Computed values

formula & space group & theory & result \\
\hline
Ga3In2Bi3Sb2 & C2 & GGA-PBEsol & formation energy 0.0 eV per atom \\
cubic Ta3Zn & Pm-3n & BEEF-vdW & compression modulus 176 GPa \\